Simulation summary

The (101) surface of Cu2ZrF8 (I422) (9.4 Å film) was studied in HISS, where its E_vac − E_VBM equals 11.47 eV. tetragonal CsRbH2Cl4(100) (I422, no. 97) (10.7 Å thick layer) was studied in PBEsol, where its E_vac − E_VBM equals 7.09 eV.